Computed values

Be2Zn3CdTe6 [P1] / PBEsol / v<sub>L</sub> (polycrystal) 3.897 km/s / shear sound speed (polycrystalline) 2.142 km/s / Debye temperature Θ<sub>D</sub> from the average sound velocity 237.9 K
Au2Ni3AgIn2 [C222] / r2SCAN / v<sub>L</sub> (polycrystal) 3.851 km/s / shear sound speed (polycrystalline) 1.498 km/s / Debye temperature Θ<sub>D</sub> from the average sound velocity 203.1 K
Rh<sub>2</sub>Mo [Cmcm] / PBEsol / v<sub>L</sub> (polycrystal) 6.512 km/s / shear sound speed (polycrystalline) 3.595 km/s / Debye temperature Θ<sub>D</sub> from the average sound velocity 495.1 K
AlMoMnW [F-43m] / MACE-MPA-0 (machine-learned potential) / v<sub>L</sub> (polycrystal) 5.294 km/s / shear sound speed (polycrystalline) 2.742 km/s / Debye temperature Θ<sub>D</sub> from the average sound velocity 375.6 K
Fr3CsCuBr3 [Amm2] / PBEsol / v<sub>L</sub> (polycrystal) 1.920 km/s / shear sound speed (polycrystalline) 1.023 km/s / Debye temperature Θ<sub>D</sub> from the average sound velocity 93.41 K
InN [F-43m] / PBEsol / v<sub>L</sub> (polycrystal) 5.459 km/s / shear sound speed (polycrystalline) 2.769 km/s / Debye temperature Θ<sub>D</sub> from the average sound velocity 370.4 K [experiment: InN (wurtzite, P63mc): Debye temperature 660 K (calorimetric, calorimetry)]
KCsSb<sub>2</sub>O<sub>4</sub> [C2] / PBEsol (remark: doubtful: it relaxed to a cell whose proportions differ from the given one's by over 8%) / v<sub>L</sub> (polycrystal) 2.731 km/s / shear sound speed (polycrystalline) 1.520 km/s / Debye temperature Θ<sub>D</sub> from the average sound velocity 179.4 K
Au<sub>2</sub>Y<sub>2</sub>S<sub>3</sub>O [Pm] / r2SCAN (remark: doubtful: it relaxed to a cell whose proportions differ from the given one's by over 8%) / v<sub>L</sub> (polycrystal) 2.967 km/s / shear sound speed (polycrystalline) 1.334 km/s / Debye temperature Θ<sub>D</sub> from the average sound velocity 158.7 K
PdFe<sub>2</sub> [Cmmm] / PBEsol / v<sub>L</sub> (polycrystal) 5.242 km/s / shear sound speed (polycrystalline) 2.360 km/s / Debye temperature Θ<sub>D</sub> from the average sound velocity 340.2 K
ScYRb<sub>2</sub>SeS<sub>3</sub> [Pm] / PBEsol / v<sub>L</sub> (polycrystal) 4.687 km/s / shear sound speed (polycrystalline) 2.729 km/s / Debye temperature Θ<sub>D</sub> from the average sound velocity 305.2 K
Au<sub>3</sub>Pt<sub>2</sub>Ba [Cmmm] / PBEsol / v<sub>L</sub> (polycrystal) 3.637 km/s / shear sound speed (polycrystalline) 1.855 km/s / Debye temperature Θ<sub>D</sub> from the average sound velocity 226.8 K
InGa2AlAsSb3 [Cm] / PBEsol / v<sub>L</sub> (polycrystal) 4.203 km/s / shear sound speed (polycrystalline) 2.374 km/s / Debye temperature Θ<sub>D</sub> from the average sound velocity 257.4 K